First-principles data

When Ge4O8SnTi in P2/m, no. 10 (in the Ge4HfSnO8 lattice) is calculated with DFT-PBEsol, the mean nearest-neighbour (NN) spacing is 1.996 Å and the average nearest-neighbor distance at the 6-coordinate Ti site is 2.002 Å. When Ba2O6SnTi in P4/mmm, no. 123 (in the Pb2SnTiO6 lattice) is calculated with DFT-PBE, the mean nearest-neighbour (NN) spacing is 2.163 Å and the average nearest-neighbor distance at the 12-coordinate Ba site is 2.859 Å. When a two-dimensional structure of GaSbSe3 (+1% in-plane biaxial strain) is calculated with DFT-PBE, the mean nearest-neighbour (NN) spacing is 2.710 Å, the thickness t measured between outermost atomic centres is 8.181 Å, the shortest Se nearest-neighbour distance is 2.641 Å and the longest Se–X distance (X = first-shell neighbor) is 2.936 Å. We ran DFT-PBE on Ca2CdGeO5 in Pmm2, no. 25 (applied [100]–[001] shear of +1.5%) and found that its mean nearest-neighbour (NN) spacing is 1.992 Å, its shortest Cd nearest-neighbour distance is 2.103 Å and its longest Cd–X distance (X = first-shell neighbor) is 2.163 Å. When NbRu2Ti in P4/mmm, no. 123 (applied [110]–[001] shear of +3.6%) is calculated with DFT-PBE, the mean nearest-neighbour (NN) spacing is 2.638 Å, the shortest Ru nearest-neighbour distance is 2.616 Å and the longest Ru–X distance (X = first-shell neighbor) is 3.350 Å. When 6H-CSi in P63mc, no. 186 (+4.5% biaxial strain in (0001), no Poisson relaxation) is calculated with DFT-PBEsol, the mean nearest-neighbour (NN) spacing is 1.909 Å, the shortest Si nearest-neighbour distance is 1.906 Å and the longest Si–X distance (X = first-shell neighbor) is 1.958 Å. When ZnIn2Se4 in Fd-3m (on the lattice of ZnIn2S4) is calculated with DFT-PBEsol, the mean nearest-neighbour (NN) spacing is 2.415 Å and the average nearest-neighbor distance at the 4-coordinate Se site is 2.549 Å. We ran DFT-PBEsol on O6Si2Sn in C2, no. 5 (in the Si2GeO6 lattice) and found that its mean nearest-neighbour (NN) spacing is 1.659 Å and its average nearest-neighbor distance at the 4-coordinate Sn site is 1.933 Å. When AlGaPSb in P3m1, no. 156 (in the GaAlAsSb lattice) is calculated with DFT-PBEsol, the mean nearest-neighbour (NN) spacing is 2.493 Å and the average nearest-neighbor distance at the 4-coordinate P site is 2.490 Å. We ran DFT-PBEsol on a two-dimensional structure of S2Se4Sn3 (-0.8% in-plane biaxial strain) and found that its mean nearest-neighbour (NN) spacing is 2.627 Å, its thickness t measured between outermost atomic centres is 3.258 Å, its shortest Se nearest-neighbour distance is 2.677 Å and its longest Se–X distance (X = first-shell neighbor) is 2.704 Å. When PdTi2Zn in P4/mmm, no. 123 (-3% biaxial strain in (001), no Poisson relaxation) is calculated with DFT-PBEsol, the mean nearest-neighbour (NN) spacing is 2.638 Å, the shortest Zn nearest-neighbour distance is 2.631 Å and the longest Zn–X distance (X = first-shell neighbor) is 3.094 Å. We ran DFT-PBEsol on PbSiSn in P3m1, no. 156 (in the SnGeSi lattice) and found that its mean nearest-neighbour (NN) spacing is 2.533 Å and its average nearest-neighbor distance at the 4-coordinate Pb site is 2.729 Å. We ran DFT-PBEsol on O6Pb2TiZr in Pmm2, no. 25 (+1% biaxial strain in (100), no Poisson relaxation) and found that its mean nearest-neighbour (NN) spacing is 2.035 Å, its shortest O nearest-neighbour distance is 1.757 Å and its longest O–X distance (X = first-shell neighbor) is 2.121 Å. When a two-dimensional structure of Sc2SeTe2 is calculated with DFT-PBE, the mean nearest-neighbour (NN) spacing is 2.845 Å, the thickness t measured between outermost atomic centres is 6.686 Å, the lattice parameter a is 4.018 Å and the average nearest-neighbor distance at the 6-coordinate Sc site is 2.859 Å. We ran DFT-PBE on O8TiV2W in P2/m, no. 10 (uniaxially strained by +3% along [001], zero transverse strain) and found that its mean nearest-neighbour (NN) spacing is 1.948 Å, its shortest W nearest-neighbour distance is 1.942 Å and its longest W–X distance (X = first-shell neighbor) is 2.022 Å. When NbO6Sr2Ti in P4/mmm, no. 123 (uniaxially strained by +1.5% along [100], zero transverse strain) is calculated with DFT-PBE, the mean nearest-neighbour (NN) spacing is 2.155 Å, the shortest Sr nearest-neighbour distance is 2.745 Å and the longest Sr–X distance (X = first-shell neighbor) is 2.942 Å. When a sheet of PtAsF (+0.75% uniaxial strain in its plane, at right angles to a shortest lattice vector) is calculated with DFT-PBEsol, the mean nearest-neighbour (NN) spacing is 2.333 Å, the thickness t measured between outermost atomic centres is 2.543 Å, the shortest Pt nearest-neighbour distance is 2.304 Å, the longest Pt–X distance (X = first-shell neighbor) is 2.394 Å and the transverse in-plane strain ε_trans is -0.301 %. We ran DFT-r2SCAN on CuPt-ordered Ga2AsSb in R3m (+3% uniaxial strain along [0001], other dimensions held) and found that its mean nearest-neighbour (NN) spacing is 2.540 Å, its shortest As nearest-neighbour distance is 2.500 Å and its longest As–X distance (X = first-shell neighbor) is 2.545 Å. When ZrSiC2 in P63mc (on the lattice of TiSiC2) is calculated with DFT-PBEsol, the mean nearest-neighbour (NN) spacing is 1.874 Å and the average nearest-neighbor distance at the 4-coordinate Zr site is 2.052 Å. We ran DFT-PBEsol on CN2Zr3 in Immm, no. 71 (uniaxially strained by +2% along [001], zero transverse strain) and found that its mean nearest-neighbour (NN) spacing is 2.290 Å, its shortest N nearest-neighbour distance is 2.290 Å and its longest N–X distance (X = first-shell neighbor) is 2.340 Å. When SrZrO3 in Pm-3m (on the lattice of BaZrO3) is calculated with DFT-PBE, the mean nearest-neighbour (NN) spacing is 2.293 Å and the average nearest-neighbor distance at the 12-coordinate Sr site is 2.995 Å. When GeNi4Si3 in R3, no. 146 (applied [11-20]–[0001] shear of +1.2%) is calculated with DFT-PBEsol, the mean nearest-neighbour (NN) spacing is 2.359 Å, the shortest Si nearest-neighbour distance is 2.336 Å and the longest Si–X distance (X = first-shell neighbor) is 2.846 Å. When CoLu2O6Ti in Fm-3m, no. 225 (in the La2TiCoO6 lattice) is calculated with DFT-PBEsol, the mean nearest-neighbour (NN) spacing is 2.078 Å and the average nearest-neighbor distance at the 12-coordinate Lu site is 2.719 Å. We ran DFT-PBE on C3GeSi4 in P-43m, no. 215 (uniaxially strained by +2% along [111], zero transverse strain) and found that its mean nearest-neighbour (NN) spacing is 2.011 Å, its shortest Ge nearest-neighbour distance is 2.225 Å and its longest Ge–X distance (X = first-shell neighbor) is 2.237 Å. We ran DFT-PBE on BaNi10Zr in P6/mmm, no. 191 (+2% biaxial strain in (0001), no Poisson relaxation) and found that its mean nearest-neighbour (NN) spacing is 2.513 Å, its shortest Ni nearest-neighbour distance is 2.415 Å and its longest Ni–X distance (X = first-shell neighbor) is 2.888 Å. When KLaO6Zr2 in Pmm2, no. 25 (in the KLaTi2O6 lattice) is calculated with DFT-PBEsol, the mean nearest-neighbour (NN) spacing is 2.076 Å and the average nearest-neighbor distance at the 6-coordinate Zr site is 1.972 Å. When TiSi2O6 in C222 (-2.4% uniaxial strain along [010], other dimensions held) is calculated with DFT-PBE, the mean nearest-neighbour (NN) spacing is 1.642 Å, the shortest Ti nearest-neighbour distance is 1.804 Å and the longest Ti–X distance (X = first-shell neighbor) is 1.804 Å. We ran DFT-PBEsol on CaNa2O4Sn in C2/m, no. 12 (+1.6% biaxial strain in (010), no Poisson relaxation) and found that its mean nearest-neighbour (NN) spacing is 2.207 Å, its shortest O nearest-neighbour distance is 2.077 Å and its longest O–X distance (X = first-shell neighbor) is 2.724 Å. We ran DFT-PBE on FeMo2 in Fmmm, no. 69 (uniaxially strained by +3% along [001], zero transverse strain) and found that its mean nearest-neighbour (NN) spacing is 2.654 Å, its shortest Fe nearest-neighbour distance is 2.654 Å and its longest Fe–X distance (X = first-shell neighbor) is 3.147 Å. When Si2TaTi in P-6m2, no. 187 (uniaxially strained by +2.4% along [001], zero transverse strain) is calculated with DFT-PBEsol, the mean nearest-neighbour (NN) spacing is 2.662 Å, the shortest Ti nearest-neighbour distance is 2.650 Å and the longest Ti–X distance (X = first-shell neighbor) is 2.956 Å. When Br6HgK2Sn in P4/mmm, no. 123 (in the K2HgSnCl6 lattice) is calculated with DFT-PBE, the mean nearest-neighbour (NN) spacing is 2.906 Å and the average nearest-neighbor distance at the 2-coordinate Br site is 2.725 Å. When orthorhombic NiGe in Pnma (+1.5% shear strain between [001] and [100]) is calculated with DFT-PBEsol, the mean nearest-neighbour (NN) spacing is 2.324 Å, the shortest Ge nearest-neighbour distance is 2.312 Å and the longest Ge–X distance (X = first-shell neighbor) is 2.503 Å.